1. O vacancy with added NH near the a-SiO₂/a-InGaZnO₄ interface, distance from interface 1 into the amorphous SiO₂: 1.6 Å: HSE06 (remark: one site in one model; the passivant doesn't stay bonded at the defect; not checked against measurements) energy released on binding a free NH radical (positive if bound), charge +2 throughout 0.73 eV, energy released on binding a free NH radical with the Fermi level at the top of the amorphous InGaZnO₄ valence band 0.73 eV
2. O vacancy with added NH near the a-HfO₂/a-SiO₂ interface, distance from interface 1 into the amorphous HfO₂: 1.2 Å: HISS (remark: one site in one model; a nearby site is lower; a lower state of another sort isn't counted; a lower structure may be missing; the passivant doesn't stay bonded at the defect; includes a wider rearrangement of the stack; not checked against measurements) energy released on binding a free NH radical (positive if bound), charge +2 throughout 2.80 eV
3. V_O–NH complex near the Al₂O₃/Si(001) interface, 0.2 Å into amorphous Al₂O₃ from interface 1, the upper Si(001) face against Al₂O₃: r2SCAN (remark: one site in one model; not checked against measurements) energy released on binding a free NH radical (positive if bound), charge 0 throughout 5.53 eV, Eb(NH) relative to the isolated NH radical, Eb > 0 if bound, EF = EV of Si 5.53 eV, binding energy relative to an isolated NH radical (positive if bound), EF at the middle of the Si gap 5.53 eV, binding energy (positive if bound) relative to a free NH radical, Fermi level at the CBM of Si 5.53 eV
4. regular As-As bond with added NH near the interface of Al2O3 on As-terminated In0.5Ga0.5As(001), 1.2 Å deep in In₀.₅Ga₀.₅As, interface 1, top As-terminated In₀.₅Ga₀.₅As(001)/Al₂O₃ interface: r2SCAN (remark: one site in one model; a lower structure may be missing; includes a wider rearrangement of the stack; not checked against measurements) energy released on binding a free NH radical (positive if bound), charge +1 throughout 3.73 eV, energy released on binding a free NH radical (positive if bound), charge 0 throughout 3.46 eV, energy released on binding a free NH radical, EF at the VBM of In₀.₅Ga₀.₅As 3.46 eV, E_bind (gas-phase NH radical reference, >0 = bound), EF at midgap of In₀.₅Ga₀.₅As 3.46 eV, ΔEb (positive if bound) relative to a free NH radical for EF = E_CBM(In₀.₅Ga₀.₅As) 3.46 eV